HgBa2CuO4 (space group P4/mmm)
functional: PBEsol
unit-cell parameter a: 3.871 Å
lattice constant c: 9.625 Å
lab value: a = 3.878, c = 9.507 Å